harmonic transition-state theory on RPBE//rev-vdW-DF2 run on Ru(acac)2* → Ru(acac)* + acac* on Ru(0001), acac: acetylacetonate finished: log10 of the forward rate constant in s⁻¹ at 200 °C = 8.4, log10 of the forward rate constant in s⁻¹ at 300 °C = 9.3, log10 of the forward rate constant in s⁻¹ at 400 °C = 9.9, common logarithm of the rate constant of the back reaction in s⁻¹ per site, at 300 °C and unit coverages = -1.7